First-principles data

gaseous CuF2 / ωB97M-V//PBE0-D3(BJ) / ground-state spin multiplicity: 2
Ru(0001) (clean surface), (cyclopentadienyl)tris(dimethylamido)hafnium adsorbed on a full inhibitor layer of trichloro(propyl)silane (bound by Si(nPr)Cl3 → SiC3H7Cl* + 2 Cl*; 1.3 per nm²), 1.57 nm² of surface per supercell / transition-state theory on r²SCAN+rVV10 (remark: not checked against measurements; with estimated vibrations) / Arrhenius activation energy of molecular desorption (250 °C): 2.78 eV / log10 of the prefactor of molecular desorption in s⁻¹ (250 °C): 23.9 / log10 of the rate constant of molecular desorption in s⁻¹ (150 °C): -9.2 / log10 of the rate constant of molecular desorption in s⁻¹ (250 °C): -2.9 / log10 of the rate constant of molecular desorption in s⁻¹ (350 °C): 1.4
gas-phase reaction AsH2(tBu) + NH3 → AsH2(NH2) + isobutane / CCSD(T)//PBE0-D3(BJ) (remark: not checked against measurements) / reaction enthalpy at 298 K: 20.6 kJ/mol
gaseous Zn(NHtBu), name: (tert-butylamido)zinc / PBE0-D3(BJ)//ωB97X-D3(BJ) (remark: not checked against measurements) / vertical ionization energy: 7.44 eV / vertical electron affinity: 1.03 eV / adiabatic electron affinity: 1.21 eV / anion vertical detachment energy: 1.46 eV
gaseous GeCl2(Me-amd), name: dichloro(N,N'-dimethylacetamidinato)germanium / ωB97M-V//ωB97X-D3(BJ) (remark: not checked against measurements) / adiabatic electron affinity (the anion is rearranged): 3.08 eV
InGaZnO₄ (P2/m, no. 10), N–F complex (N(O)–Fᵢ), ordered cation distribution, stable (not metastable) configuration for each charge state / hybrid DFT (HSE06) (remark: the pair may not be bound; not checked against measurements) / lowest principal value of the elastic dipole (positive if it expands the crystal) (charge -2, Fermi level at the valence band top): 4.1 eV / middle principal value of the elastic dipole (positive if it expands the crystal) (charge -2, Fermi level at the valence band top): 11.9 eV / highest principal value of the elastic dipole (positive if it expands the crystal) (charge -2, Fermi level at the valence band top): 16.8 eV
F-covered amorphous SiO₂ (4.1 F atoms/nm²), reaction Si* + F* + HCOOH(g) → Si(HCOO)* + HF(g) at a top Si atom (originally bonded to 3 O and 1 F), periodic surface cell, 1.45 nm² in area / rev-vdW-DF2//r²SCAN+rVV10 (remark: not checked against measurements; a state may be metastable; one patch of a glass that a learned potential made) / reaction energy of the ligand's uptake: 0.55 eV
homogeneous gas reaction in which MoO₂F₂ and SiH₂Cl₂ swap ligands to yield MoH(O)₂F and SiHCl₂F / transition-state theory with Eckart tunneling on r²SCAN-D4//ωB97X-D3(BJ) (remark: not checked against measurements) / log10 of the rate constant in cm³ molecule⁻¹ s⁻¹ (100 °C, high-pressure limit): -24.3 / log10 of the rate constant in cm³ molecule⁻¹ s⁻¹ (200 °C, high-pressure limit): -22.4 / log10 of the rate constant in cm³ molecule⁻¹ s⁻¹ (300 °C, high-pressure limit): -21.1 / log10 of the rate constant in cm³ molecule⁻¹ s⁻¹ (400 °C, high-pressure limit): -20.1
SiIOC(CH₃)(CHC(CH₃)(O))* → acac* + SiI* on Ni/Si-terminated NiSi(111), acac: acetylacetonate / r²SCAN+rVV10//rev-vdW-DF2 (remark: not checked against measurements) / reaction energy (each species adsorbed separately): -0.76 eV
formation of Si(OH)₄ and YF(OH)₂(H₂O) from HF and Y(OH)₂(OSi(OH)₃)(H₂O) in aqueous solution, solutes in molecular (undissociated) form, 1 M in pure water, implicit solvation only / r²SCAN-D4/SMD//B3LYP-D4 (remark: checked against only a few measurements; the continuum hydrates HF too weakly) / Gibbs energy of reaction at 25 °C: -46.4 kJ/mol
reaction of SiH₃-OH with the HF₂⁻ ion in water that breaks the Si-O bond, extra explicit waters: 3, etchant: 1 M, mechanism: associative, path: alternative to the lowest found / LC-ωPBE-D3(BJ)/SMD//B3LYP-D4 (remark: this method missed its lab check; rough, as a constrained structure stands in for a saddle) / Gibbs energy barrier at 25 °C (largest rise from the reactants or any minimum reached first): 68.7 kJ/mol
the gas-phase ion-pair formation e⁻ + ReOCl3 → ReCl3⁺ + O⁻ + e⁻ / ωB97M-V//ωB97X-D3(BJ) (remark: not checked against measurements) / thermochemical threshold energy at 0 K: 13.00 eV
CoSi (P2₁3, no. 198), Cu dopant on a Si site (Cu(Si)) / DFT (r2SCAN) (remark: its electronic state is unsure) / relaxation volume (216-site supercell): 2.3 Å³ / distance from the defect atom to the nearest Co atom: 2.40 Å / Bader charge of the Cu defect atom: 0.02 e
Si₂₇C₁₈O₄₅H₅₄ supercell representing low-k OSG (SiCOH) with 2 terminal methyls per 3 Si, reaction Si-O + HBr → Si-Br + H-O of one molecule with one Si-O bond, at one 1.64 Å bond picked for a low product, with the attacked Si bonded to 3 O and 1 C, and the leaving O to 2 Si at an angle of 134° to the bond, at the transition state / r²SCAN+rVV10 (remark: the glass is a bond-switching model) / Bader charge of the attacked Si: 2.98 e / Bader charge of the leaving O: -1.54 e / Bader charge of the molecule's Br: -0.66 e / Bader charge of the transferred H: 0.65 e
H* transfer to an acac ligand of Ir(acac)2* giving Ir(acac)* + Hacac* on Ir(111), Hacac: acetylacetone (enol), acac: acetylacetonate / RPBE//rev-vdW-DF2 (remark: this method puts whole depositions too far uphill) / reaction energy (each species adsorbed separately): -0.24 eV
amorphous multicomponent oxide with In, Ga and Zn cations in a mole ratio of 3:1:1, O atom (bonded to 4 In; 2.53 Å from the defect) at an O vacancy holding one H (charge -1; as H on metal; the missing O was bonded to 2 In and 1 Zn; nearest metals Ga at 1.1 Å, Zn at 1.8 Å, Zn at 2.0 Å, In at 3.3 Å and Zn at 3.4 Å) / LAK on r²SCAN geometries (remark: such values missed their lab check; a learned potential made the glass; it may ionize in a larger cell; metals trap two of the electrons, and in HSE06 such forms are almost never as stable as charge +1) / quadrupole coupling C_Q of ¹⁷O: 1.86 MHz
monoclinic HfO₂ (P2₁/c, no. 14), Br dopant on an O site (Br(O)), Wyckoff position 4e, coordinated by 3 Hf and 1 O at an average distance of 2.19 Å / hybrid DFT (HSE06) (remark: the host's gap may be too narrow; this method missed its lab check) / transition level above valence band (+1/0): 5.20 eV / transition level below conduction band (+1/0): 0.48 eV
amorphous multicomponent oxide with In, Ga and Zn cations in a mole ratio of 1:2:1, O atom (neighbours Ga at 1.84 Å (which has 4 O), Ga at 1.92 Å (4 O), Zn at 2.03 Å (4 O); 2.14 Å from the defect) at an O vacancy (charge 0; the missing O was bonded to 1 In, 2 Ga and 1 Zn; nearest metals Ga at 1.6 Å, In at 1.7 Å, Ga at 2.1 Å, Zn at 2.5 Å and Zn at 3.6 Å) / HSE06 on r²SCAN geometries (remark: such values missed their lab check; a learned potential made the glass) / quadrupole coupling C_Q of ¹⁷O: 6.12 MHz / field-gradient asymmetry η: 0.62
Cl-terminated Si₀.₅Ge₀.₅(100)-(2×1) (one Cl per dimer atom), reaction BCl3 → BCl2* + Cl* (with further changes of bonds, opening one of the surface's Si-Ge bonds), 1.22 nm² of surface per supercell / HSE06-D3(BJ)//r²SCAN+rVV10 (remark: not checked against measurements; one random arrangement of the alloy; other bonds change too) / reaction energy (from the separated reactants to the adsorbed products): 0.86 eV
clean TiN(100) versus amorphous SiO₂ with a surface OH density of 4.1 per nm², initial uptake of (1-ethyl-1,4-cyclohexadiene)(ethylbenzene)ruthenium after the inhibitor butylphosphonic acid (100 Pa; a layer with a one-molecule gap in each cell wherever it stays), under 10 Pa of precursor / transition-state theory on r²SCAN+rVV10 (no better than guessing on published processes) (remark: this method missed its lab check on sticking probabilities; first steps on ideal surfaces, not a film's selectivity; one patch of a glass that a learned potential made; the limits are for a further step that takes 1 s or no time; the reference surface relaxed to a lower form; the slab has a lower form; this approach missed its lab check on selectivity; uptake on SiO2 is rough; uptake on TiN(100) may be too low) / lower limit of log10 of the uptake rate on TiN(100) over that on SiO2 (150 °C): -50.2 / lower limit of log10 of the uptake rate on TiN(100) over that on SiO2 (250 °C): -40.3 / lower limit of log10 of the uptake rate on TiN(100) over that on SiO2 (350 °C): -33.5 / upper limit of log10 of the uptake rate on TiN(100) over that on SiO2 (150 °C): -39.3 / upper limit of log10 of the uptake rate on TiN(100) over that on SiO2 (250 °C): -32.7 / upper limit of log10 of the uptake rate on TiN(100) over that on SiO2 (350 °C): -27.7
gas-phase DEA reaction MoO₂Br + e⁻ → MoO₂ + Br⁻ / B2GP-PLYP-D3(BJ)//ωB97X-D3(BJ) (remark: not checked against measurements) / thermochemical threshold energy at 0 K: 0.83 eV
diamond cubic Si (Fd-3m), B on Si's site next to a vacancy of Si, charge -1, spin 1, about C3v symmetry, nucleus: Si with 4 Si at 2.36 to 2.37 Å, 2.37 Å from the atom with the most spin, mean of 6 alike / r²SCAN on HSE06 geometries / net spin on the atom (in its Voronoi cell): 0.044 electrons
CH₃CH₂OH* → CH₂CH₂OH* + H* on Cu(111) / RPBE//rev-vdW-DF2 / energy of the transition state relative to the gas-phase reactant: 1.92 eV
Mo (Im3̄m, no. 229), In substituting for Mo at the (112) coherent twin boundary / DFT (r2SCAN) (remark: not checked against measurements) / segregation energy (on the site nearest the fault plane, negative if bound): -0.197 eV / segregation energy (on the lowest site near the fault, negative if bound): -0.200 eV